Calculated properties

r2SCAN gives hydrogen–vacancy complex (one H in V_O) in low-density amorphous InGaZnO4 with ρ = 5.53 g/cm³ (0 charge state, H–Ga and H–Zn bond lengths 1.66 and 1.83 Å, shortest H···O distance 2.65 Å) (remark: a learned potential made the glass) a net charge on H by Bader partitioning of -0.47 e. r2SCAN predicts that an O vacancy holding one H in amorphous Ga-Zn oxide (Ga:Zn = 1:5) (charge 0, with H bonded to Zn at 1.68 Å, Zn at 1.68 Å, and 2.83 Å from the nearest O) (remark: a learned potential made the glass) has a net charge on H by Bader partitioning of -0.45 e.